DFT results

r²SCAN-D4/SMD//B3LYP-D4 predicts that the aqueous cleavage of the Si-N bond of Si(NH2)2(OH)-NHSiH3 (a cluster model of silicon nitride) by HF2⁻ (2 further explicit waters, etchant at 1 mol/L, associative path) (remark: this method missed its lab check) has a reactant-complex free energy at 25 °C, referenced to the free reactants of 3.9 kJ mol⁻¹, a G(TS1) − G(separated reactants) for Si–F formation at 25 °C of 39.4 kJ mol⁻¹, a ΔG(INT1, adduct) at 25 °C relative to separated reactants of -35.2 kJ mol⁻¹, a Gibbs free energy of TS2 (Si–F bond formation) relative to the separated reactants at 25 °C of 33.9 kJ mol⁻¹, a G_rel of intermediate 2 (adduct, 25 °C, reference: reactants at infinite separation) of 3.6 kJ mol⁻¹ and a TS3 free energy referenced to the free reactants (H transfer, 25 °C) of 17.1 kJ mol⁻¹.

r²SCAN-D4/SMD//B3LYP-D4 gives the nucleophilic cleavage by F⁻ of the Si–N bond in the Si(NH2)2(OH)-NHSiH3 cluster model of Si3N4 in aqueous media (etchant 1 mol dm⁻³, 1 additional explicit solvent water, associative mechanism) (remark: this method missed its lab check; with so few waters the separated reactants lie too high, so the etchant seems too reactive) a reactant-complex free energy at 25 °C, referenced to the free reactants of -9.7 kJ mol⁻¹, a G(TS1) − G(separated reactants) for Si–F formation at 25 °C of 21.0 kJ mol⁻¹, a ΔG(INT1, adduct) at 25 °C relative to separated reactants of 1.5 kJ mol⁻¹, a Gibbs free energy change from the isolated reactants to the second transition state (hydrogen transfer) at 25 °C of 31.4 kJ mol⁻¹, a G_rel of intermediate 2 (adduct, 25 °C, reference: reactants at infinite separation) of 36.8 kJ mol⁻¹ and a Gibbs free energy change from the separated reactants to the product complex at 25 °C of -16.7 kJ mol⁻¹.

LC-ωPBE-D3(BJ)/SMD//B3LYP-D4 gives the hydrolytic cleavage of the Si–O bond in aqueous Si(OH)3-OH (associative reaction in pure water with 6 more waters included explicitly) (remark: this method missed its lab check) a reactant-complex free energy at 25 °C, referenced to the free reactants of 8.6 kJ mol⁻¹, a ΔG(INT1, adduct) at 25 °C relative to separated reactants of 72.1 kJ mol⁻¹, a ΔG‡ of TS2 (2 H transfers) measured from the separated reactants at 25 °C of 75.1 kJ mol⁻¹, a G_rel of intermediate 2 (adduct, 25 °C, reference: reactants at infinite separation) of 56.9 kJ mol⁻¹, a ΔG‡ for Si-O bond cleavage via TS3 measured from the separated reactants at 25 °C of 57.8 kJ mol⁻¹ and a Gibbs free energy change from the separated reactants to the product complex at 25 °C of 12.6 kJ mol⁻¹.

r²SCAN-D4/SMD//B3LYP-D4 predicts that the aqueous cleavage of the Sn-O bond of Sn(OH)3-OIn(OH)2(H2O) (a cluster model of an oxide of In, Ga, Zn or Sn, such as IGZO or ITO) by F⁻ (3 additional explicit waters, etchant concentration 1 mol/L, via initial coordination of the entering group to the metal) (remark: this method missed its lab check; includes the metal's uptake of water; the metal may hold too few waters; forms with a further bridge, which can be much lower, were left out) has a reactant-complex free energy at 25 °C, referenced to the free reactants of -96.6 kJ mol⁻¹, a G(TS1) − G(separated reactants) for Sn–F formation at 25 °C of -58.1 kJ mol⁻¹, a G_rel of the intermediate after coordination of a new non-water ligand to the metal and before bond cleavage (25 °C, reference: separated reactants) of -116.5 kJ mol⁻¹ and a Gibbs free energy change from the separated reactants to the product complex at 25 °C of -90.4 kJ mol⁻¹.

ωB97M-V/C-PCM//B3LYP-D4 gives aqueous H2O2 oxidation of the Si-C bond in a Si(OSiH3)2(OH)-CH3 cluster representing low-k SiCOH (explicit solvation by 3 extra waters, 1 molar etchant, oxidation in more than one elementary step) (remark: this method missed its lab check) a reactant-complex free energy at 25 °C, referenced to the free reactants of 24.3 kJ mol⁻¹, a ΔGIM relative to the sum of the isolated reactants (adduct intermediate, T = 25 °C) of 112.5 kJ mol⁻¹ and a Gibbs free energy change from the separated reactants to the product complex at 25 °C of -306.9 kJ mol⁻¹.

r²SCAN-D4/SMD//B3LYP-D4 predicts that the oxidation of the Si–Ge bond in SiH(GeH3)2-GeH3 (a cluster model of SiGe) by aqueous H2O2 in the presence of NH3 (extra explicit H2O: 3, etchant: 1 M and preassociated, oxidation: multistep) (remark: this method missed its lab check) has a reactant-complex free energy at 25 °C, referenced to the free reactants of 28.5 kJ mol⁻¹, a G(TS1) − G(separated reactants) for Si–O formation at 25 °C of 59.0 kJ mol⁻¹, a ΔGIM relative to the sum of the isolated reactants (adduct intermediate, T = 25 °C) of 48.4 kJ mol⁻¹, a relative Gibbs energy of TS2 at 25 °C (forming Ge–O, breaking Si–Ge and O–O, separated reactants = 0) of 48.0 kJ mol⁻¹ and a Gibbs free energy change from the separated reactants to the product complex at 25 °C of -379.8 kJ mol⁻¹.

ωB97M-V/C-PCM//B3LYP-D4 predicts that cleavage of the In–O bond of In(OH)2(H2O)–OSi(OH)3, a molecular model of indium silicate, by HF together with H3O⁺ in water (1 M pre-complexed etchant, +3 explicit H2O, new metal-ligand bond forms first) (remark: this method missed its lab check; includes the metal's uptake of water; the metal may hold too few waters; forms with a further bridge, which can be much lower, were left out) has a reactant-complex free energy at 25 °C, referenced to the free reactants of -103.1 kJ mol⁻¹, a G(TS1) − G(separated reactants) for In–F formation at 25 °C of -89.8 kJ mol⁻¹, a ΔG(INT1) at 25 °C relative to separated reactants (scissile bond intact, incoming non-water ligand coordinated to the metal) of -124.4 kJ mol⁻¹, a ΔG‡ of TS2 (2 H transfers) measured from the separated reactants at 25 °C of -94.4 kJ mol⁻¹, a Gibbs free energy of the second intermediate (bond intact, new non-water ligand on the metal) relative to the separated reactants at 25 °C of -101.9 kJ mol⁻¹ and a ΔG‡ for In-O bond cleavage via TS3 measured from the separated reactants at 25 °C of -88.5 kJ mol⁻¹.

ωB97M-V/SMD//B3LYP-D4 predicts that Si(CH3)(OH)2–OSi(OH)3 + H3PO4·H3O⁺ (aqueous Si–O cleavage, low-k OSG cluster model) (reactants plus 3 explicit H2O, preformed etchant complex conc. 1 M, associative mechanism) (remark: this method missed its lab check) has a reactant-complex free energy at 25 °C, referenced to the free reactants of 16.7 kJ mol⁻¹, a G_rel of the Si–O bond-forming, H-transfer transition state TS1 (25 °C, zero at separated reactants) of 57.2 kJ mol⁻¹, a ΔG(INT1, adduct) at 25 °C relative to separated reactants of 47.2 kJ mol⁻¹, a Gibbs free energy change from the isolated reactants to the second transition state (hydrogen transfer) at 25 °C of 72.2 kJ mol⁻¹, a G_rel of intermediate 2 (adduct, 25 °C, reference: reactants at infinite separation) of 71.1 kJ mol⁻¹ and a ΔG‡ for Si-O bond cleavage via TS3 measured from the separated reactants at 25 °C of 78.6 kJ mol⁻¹.

ωB97M-V/SMD//B3LYP-D4 predicts that the oxidation by aqueous ClO⁻ of the Si-Si back bond of SiH-Si at a corner of an H-capped Si10 cluster ((111) model) (explicit solvation by 3 extra waters, 1 molar etchant, oxidation in more than one elementary step) (remark: this method missed its lab check) has a reactant-complex free energy at 25 °C, referenced to the free reactants of 28.4 kJ mol⁻¹, a G(TS1) − G(separated reactants) for Si–O formation at 25 °C of 45.0 kJ mol⁻¹, a Gibbs free energy of the intermediate (bond intact) relative to the separated reactants at 25 °C of 39.1 kJ mol⁻¹, a Gibbs energy of the second transition state relative to the separated reactants (Si-O forms, Si-Si breaks and O-Cl breaks, 25 °C) of 61.1 kJ/mol and a Gibbs free energy change from the separated reactants to the product complex at 25 °C of -412.3 kJ mol⁻¹.

PBE0-D3(BJ)/SMD//B3LYP-D4 gives OH⁻-induced Ge-H bond rupture in the GeH2(GeH3)-H germanium cluster, with N(CH3)4⁺, in water (direct mechanism with no adduct intermediate, 3 additional explicit waters, preformed etchant complex at 1 mol/L) (remark: this method missed its lab check) a reactant-complex free energy at 25 °C, referenced to the free reactants of 23.6 kJ mol⁻¹, a ΔG(separated reactants → intermediate) at 25 °C, with the bond cleaved and a new substituent on the central atom of 106.0 kJ mol⁻¹ and a Gibbs free energy change from the separated reactants to the product complex at 25 °C of 17.7 kJ mol⁻¹.

ωB97M-V/C-PCM//B3LYP-D4 gives aqueous peracetic acid–HF oxidation of the Si–Si bond of Si(SiH3)3–SiH3 as a molecular model of silicon (extra explicit H2O: 3, etchant: 1 M and preassociated, oxidation: multistep) (remark: this method missed its lab check) a reactant-complex free energy at 25 °C, referenced to the free reactants of 32.5 kJ mol⁻¹, a G_rel of the Si–O bond-forming, H-transfer transition state TS1 (25 °C, zero at separated reactants) of 127.7 kJ mol⁻¹, a Gibbs free energy of the intermediate (bond intact) relative to the separated reactants at 25 °C of 106.1 kJ mol⁻¹, a free energy of the second transition state (Si–O bond forming, Si–Si and O–O bonds breaking, hydrogen transfer) with respect to the isolated reactants at 25 °C of 120.5 kJ mol⁻¹ and a Gibbs free energy change from the separated reactants to the product complex at 25 °C of -442.2 kJ mol⁻¹.

PBE0-D3(BJ)/SMD//B3LYP-D4 predicts that the aqueous cleavage of the Si-O bond of Si(OSiH3)(OH)2-OSiH3 (a cluster model of SiO2) by HF2⁻ (1 further explicit water, etchant at 1 mol/L, associative path) (remark: this method missed its lab check; with so few waters the separated reactants lie too high, so the etchant seems too reactive) has a reactant-complex free energy at 25 °C, referenced to the free reactants of 5.0 kJ mol⁻¹, a G(TS1) − G(separated reactants) for Si–F formation at 25 °C of 47.8 kJ mol⁻¹, a ΔGIM relative to the sum of the isolated reactants (adduct intermediate, T = 25 °C) of 33.5 kJ mol⁻¹, a G_rel of transition state 2 (H transfer and Si–O bond rupture, 25 °C, zero at the isolated reactants) of 42.0 kJ mol⁻¹ and a Gibbs free energy change from the separated reactants to the product complex at 25 °C of 11.7 kJ mol⁻¹.

r²SCAN-D4/SMD//B3LYP-D4 predicts that aqueous Si–H oxidation of SiF3-H with H2SO5 as the oxidant (extra explicit H2O: 3, etchant: 1 M and preassociated, oxidation: multistep) (remark: this method missed its lab check) has a reactant-complex free energy at 25 °C, referenced to the free reactants of 28.6 kJ mol⁻¹, a G_rel of the Si–O bond-forming, H-transfer transition state TS1 (25 °C, zero at separated reactants) of 45.6 kJ mol⁻¹, a ΔGIM relative to the sum of the isolated reactants (adduct intermediate, T = 25 °C) of 39.1 kJ mol⁻¹, a Gibbs energy at 25 °C of the second activated complex (formation of H–O, scission of Si–H and O–O, transfer of hydrogen) taking the separated reactants as zero of 50.1 kJ mol⁻¹ and a Gibbs free energy change from the separated reactants to the product complex at 25 °C of -429.8 kJ mol⁻¹.

ωB97M-V/C-PCM//B3LYP-D4 gives Si–N bond cleavage by H3PO4 together with H3O⁺ in the silicon nitride cluster model Si(NHSiH3)2F-NHSiH3 in aqueous solution (reactants plus 3 explicit H2O, preformed etchant complex conc. 1 M, associative mechanism) (remark: this method missed its lab check) a reactant-complex free energy at 25 °C, referenced to the free reactants of 21.8 kJ mol⁻¹, a G(TS1) − G(separated reactants) for Si–O formation at 25 °C of 38.5 kJ mol⁻¹, a ΔGIM relative to the sum of the isolated reactants (adduct intermediate, T = 25 °C) of 8.7 kJ mol⁻¹ and a G_rel(TS2) at 25 °C (Si–N bond rupture, isolated reactants = 0) of 23.3 kJ mol⁻¹.

ωB97M-V/SMD//B3LYP-D4 gives Ge–Ge oxidation in GeH2(OH)–GeH3 (Ge cluster model) by ClO⁻(aq) (explicit solvation by 3 extra waters, 1 molar etchant, oxidation in more than one elementary step) (remark: this method missed its lab check) a reactant-complex free energy at 25 °C, referenced to the free reactants of 24.0 kJ mol⁻¹, a ΔGIM relative to the sum of the isolated reactants (adduct intermediate, T = 25 °C) of 33.7 kJ mol⁻¹, a Gibbs energy of the second transition state relative to the separated reactants (Ge-O forms, Ge-Ge breaks and O-Cl breaks, 25 °C) of 94.8 kJ/mol and a Gibbs free energy change from the separated reactants to the product complex at 25 °C of -334.7 kJ mol⁻¹.

r²SCAN-D4/SMD//B3LYP-D4 predicts that aqueous Ge-Si scission with HF as the etching species (Ge(SiH3)(OH)2-SiH3 cluster for SiGe) (adduct-free direct pathway, 1 M etchant, 2 added explicit waters) (remark: this method missed its lab check) has a reactant-complex free energy at 25 °C, referenced to the free reactants of 15.8 kJ mol⁻¹, a Gibbs energy of the first transition state relative to the separated reactants (Ge-F forms, Ge-Si breaks and 2 H transfers, 25 °C) of 148.2 kJ/mol, a ΔG(separated reactants → intermediate) at 25 °C, with the bond cleaved and a new substituent on the central atom of 132.6 kJ mol⁻¹, a ΔG‡ of TS2 (2 H transfers) measured from the separated reactants at 25 °C of 130.2 kJ mol⁻¹ and a Gibbs free energy change from the separated reactants to the product complex at 25 °C of -19.0 kJ mol⁻¹.